First-principles data

When MnNa₂Cl₄ in #55 (uniaxial [001] strain of +3%) is calculated with LDA+U, the net magnetic moment is 0.71 μB per atom.